Calculated properties

Compound  Space group  Case  lab value  Functional  Remark  net magnetization [μB per atom]
AlB2-type manganese diboride  -  -  saturation moment per atom 0.0633 μB (AlB2 type)  WC  not the ground state  0.65
FeCo5Li2  I4/mmm  -  -  LDA  -  1.20
MnC4N6  P42/mnm  -  -  r2SCAN  not the ground state  0.45
Fe3Al2Si  P-3m1  -  -  r²SCAN+SOC  -  0.01
NbMoF6  P4/mmm  -  -  MS-B86bl  -  0.12
Fe3Al2Sn  P-3m1  -  -  r2SCAN  -  0.99
Mn2RuZnC  P4/mmm  -  -  SCAN  not the ground state  1.30
Mo2Co3Ag2  R3m  on the lattice of Ti2Co3Ag2  -  PBEsol  -  0.41